Computed values

Task: estimate the r2SCAN+SOC result for orthorhombic Ca₂BiSb₂ in Immm, No. 71.
Answer: DOS within ~0.2 eV of EF 0.366 states/eV per atom

Q: What does r2SCAN+D3(BJ)-ATM give for IrPTe in P213?
A: The E_form is -0.61 eV/atom.

Q: What does PET-OMat-S (machine-learned potential) give for MgIr2In in P4/mmm (remark: without LO-TO splitting)?
A: The highest-frequency Γ mode without LO–TO splitting is 290 cm⁻¹.

Task: estimate the DFT (r2SCAN) result for tetragonal RhNbO₄ in I4₁md, No. 109 (remark: without LO-TO splitting).
Answer: highest-frequency Γ mode without LO–TO splitting 812 cm⁻¹

Q: What does DFT (PBEsol) give for tetragonal RuIr₃ in I4/mmm, No. 139?
A: The DOS within ~0.2 eV of EF is 0.896 states/eV per atom, the mean Fermi velocity ⟨vF⟩ is 6.486 10⁵ m/s, the isotropically averaged Drude plasma energy is 10.05 eV, the ħω_p,ab is 10.10 eV, the free-carrier plasma energy in the c direction is 9.931 eV and the direction-averaged ρλ is 3.929 10⁻¹⁶ Ω m².

Task: estimate the hybrid DFT (HSE06) result for monoclinic ordered HgGeP₁.₅As₀.₅ in C2, No. 5.
Answer: atomic volume 23.0 Å3/atom

Q: What does DFT (PBEsol) give for TaNbWMo in I4/mmm (-0.5% biaxial strain in the (001) plane)?
A: The calculated E_gap is 0.00 eV.

Task: estimate the DFT (PBEsol) result for tetragonal BaPbF₄ in P4/mmm, No. 123.
Answer: calculated smallest direct gap 4.808 eV

Q: What does DFT (PBEsol) give for tetragonal LaCo₂Ge₂ in I4/mmm, No. 139?
A: The atomic volume is 16.5 Å3/atom.

Q: What does r2SCAN+rVV10 give for tetragonal CdNbIr₂ in P4/mmm, No. 123?
A: The DOS within ~0.2 eV of EF is 0.625 states/eV per atom and the mean Fermi velocity ⟨vF⟩ is 5.796 10⁵ m/s.

Q: What does DFT (PBEsol) give for tetragonal TiTaCu in P4/nmm, No. 129 (pressure: 6 GPa)?
A: The DOS within ~0.2 eV of EF is 0.875 states/eV per atom.

When unstrained SrO (Fm-3m) is measured, the refractive index is 1.87 (average index).
Task: estimate the HSE06+BSE result for B1 SrO (biaxially strained by -1.6% in the (001) plane).
Answer: refractive index at λ = 589 nm from the Bethe–Salpeter equation 2.080

Q: What does hybrid DFT (HSE06) give for SrCaCu2Ga2 in P-3m1?
A: The compression modulus is 37 GPa.

Q: What does PET-OMAD-S (machine-learned potential) give for NbGe2 in Fddd?
A: The compression modulus is 144 GPa.

Task: estimate the r2SCAN+SOC result for ZrVAl2 in P4/mmm.
Answer: atomic volume 16.6 Å3/atom

Task: estimate the AM05 result for monoclinic Ir₂Cu₂Pd in C2/m, No. 12 (remark: doubtful: it includes the strain energy of another functional's geometry).
Answer: mixing enthalpy with respect to R3̄m Ir₂Pd₃ and R3̄m Ir₂Cu₃ -38.96 meV/atom

Task: estimate the PET-OMat-S (machine-learned potential) result for Y2Ag2ZnHgGa4 in C222.
Answer: lowest ω_opt(Γ) (< 0 if imaginary) 36.22 cm⁻¹

Q: What does DFT (PBEsol) give for orthorhombic Rb₄HI₃ in Cmmm, No. 65?
A: The θD from the mean sound velocity is 117.3 K.

Task: estimate the DFT (PBEsol) result for NbNiCuAl in P63mc.
Answer: compression modulus 181 GPa

Q: What does rSCAN give for trigonal Fe₂Co₃Ge in P3̄m1, No. 164?
A: The DOS within ~0.2 eV of EF is 0.248 states/eV per atom, the spin polarization P close to the Fermi level is 18.08 % and the maximum site-projected spin moment is 3.100 Bohr magnetons.

Task: estimate the r2SCAN+D3(BJ)-ATM result for MAX-phase Ti₂CGe.
Answer: atomic volume 13.2 Å3/atom

Q: What does DFT (r2SCAN) give for trigonal TlCdSbCl₆ in P312, No. 149?
A: The me* is 1.20 m₀.

Task: estimate the optPBE-vdW result for rhombohedral RbAuF₆ in R3̄m, No. 166.
Answer: calculated E_gap 2.02 eV

Q: What does hybrid DFT (HSE06) give for hexagonal TiRu₇ in P6̄m2, No. 187?
A: The calculated E_gap is 0.00 eV.

Q: What does PET-OMAD-S (machine-learned potential) give for tetragonal Cd₃Pt₄Li in I4/mmm, No. 139?
A: The compression modulus is 146 GPa.

Experiment gives AlN (P63mc) a band gap of 6.2 eV (adamantine, 300 K).
Q: What does DD-RSH-CAM give for AlN?
A: The calculated smallest direct gap is 6.391 eV.

Q: What does rev-vdW-DF2 give for rhombohedral ordered Ga₀.₅Al₀.₅BN₂ in R3m, No. 160?
A: The hole eff. mass (directional harmonic avg.) is 0.638 m₀.

Task: estimate the HISS result for orthorhombic BaCaZnAs₂ in Cmc2₁, No. 36.
Answer: me* 0.30 m₀

Task: estimate the vdW-DF-C09 result for orthorhombic NbRuIrCo in Pmmm, No. 47.
Answer: atomic volume 13.6 Å3/atom

Q: What does vdW-DF-C09 give for hexagonal TiSn in P6₃/mmc, No. 194?
A: The atomic volume is 21.9 Å3/atom.

Task: estimate the PET-MAD-S 1.6 (machine-learned potential) result for tetragonal ZrNbN₂ in P4/mmm, No. 123.
Answer: largest normal-mode wavenumber at the simulation cell's Brillouin-zone center 476.0 cm⁻¹

Task: estimate the DFT (LDA) result for tetragonal Ru₂NiAl₃ in P4/mmm, No. 123.
Answer: lowest ω_opt(Γ) (< 0 if imaginary) 129.1 cm⁻¹